CuTa2NbSe6 (space group P6322, no. 182), ISPIN = 1; r2SCAN+rVV10; formation energy: -0.85 eV per atom
Y6Ni2Pb (space group Immm, no. 71); DFT-r2SCAN; volume: 26.1 Å³ per atom
Sr2TaSbO6 (space group I4/m); DFT-r2SCAN; volume: 14.4 Å³ per atom
La4Mn2P2O5 (space group R-3m, no. 166); DFT-PBE; formation energy: -2.45 eV per atom
YRhTe (space group F-43m, no. 216); DFT-PBE; density: 7.61 g/cm³; energy above competing phases: -55 meV/atom; cohesive energy: 5.22 eV/atom
Tl2FeSe2 (space group C2/m, no. 12); r2SCAN+rVV10; density: 7.75 g/cm³; energy above competing phases: 29 meV/atom; cohesive energy: 3.40 eV/atom
Fe3ZnC (space group Pm-3m, no. 221); DFT-PBE; density: 7.61 g/cm³; energy above competing phases: 14 meV/atom; cohesive energy: 4.74 eV/atom; states at Fermi level: 0.79 per eV per atom
Te18Cl2 (space group C2, no. 5); DFT-HSE06; calculated band gap: 0.89 eV
tetragonal MnFeAs; DFT-r2SCAN; density: 7.01 g/cm³; energy above competing phases: 7 meV/atom; cohesive energy: 3.88 eV/atom; states at Fermi level: 0.04 per eV per atom
CaFe2SiO6 (space group C2, no. 5); DFT-r2SCAN; volume: 11.4 Å³ per atom
Th3Mn2Co2Si4 (space group I4mm, no. 107); DFT-r2SCAN; formation energy: -0.64 eV per atom
PrRu2Ge2 (space group I4/mmm, no. 139); DFT-PBE; volume: 18.8 Å³ per atom
LaUSi2Te6 (space group P2/c, no. 13); DFT-PBE; formation energy: -0.54 eV per atom
Cs2HgCdCl6 (space group Fm-3m, no. 225); r2SCAN+rVV10; volume: 28.9 Å³ per atom
RbCdP7 (space group P-3, no. 147); DFT-r2SCAN; formation energy: -0.26 eV per atom
P2Br7Cl11 (space group P1, no. 1); r2SCAN+D4; volume: 32.1 Å³ per atom
GdZrTeI5 (space group P1, no. 1); DFT-r2SCAN; largest atomic moment: 7.01 μB; magnetisation: 0.24 T; lead of parallel spins over the best other order: 0.0 meV per magnetic atom
TlCrF3 (space group Pm-3m, no. 221); DFT-r2SCAN; volume: 14.7 Å³ per atom
CrOCl (space group I4/m); r2SCAN+rVV10; magnetic moment: 1.00 μB per atom
SmBi3 (space group Pm-3m, no. 221); r2SCAN+rVV10; formation energy: -0.47 eV per atom
BaZrF6 (space group Cmme); DFT-HSE06; calculated least direct gap: 8.69 eV
LaPtBeH (space group P4/nmm, no. 129); DFT-r2SCAN; density: 8.81 g/cm³; cohesive energy: 4.74 eV/atom; states at Fermi level: 0.348 per eV per atom
GeAsH (space group P213, no. 198); DFT-HSE06; calculated band gap: 2.42 eV
RbNbF6 (space group Fm-3m, no. 225); DFT-r2SCAN; density: 2.31 g/cm³; energy above competing phases: 17 meV/atom; cohesive energy: 4.94 eV/atom
chalcopyrite GaAlAs2; r2SCANh; volume: 22.7 Å³ per atom
KSnS2 (space group C2/m, no. 12); DFT-r2SCAN (remark: the magnetic order is undecided); magnetic moment: 0.07 μB per atom
YCrFeSi2 (space group I-4m2, no. 119), j: 0.6, double counting: fixed, kelvin: 600; PBEsol+DMFT at 600 K with J = 0.6 eV and a fixed double counting; magnetic ions' share of the states at the poorer edge of the gap by DMFT, taken as 0 if there is no gap or a wide band sets it: 0.0 %
NaSnP (space group P63mc, no. 186); optB86b-vdW; magnetic moment: 0.00 μB per atom
HgF2 (space group Pnma); DFT-HSE06; calculated band gap: 2.37 eV
PdGeS3 (space group C2/m, no. 12); r2SCAN+rVV10; magnetic moment: 0.00 μB per atom
SrIrBe (space group P63/mmc); DFT-r2SCAN; magnetic moment: 0.00 μB per atom
K2(ClO2)(ClO4) (space group P21/m); DFT-r2SCAN; electronic permittivity by r2SCAN: 2.22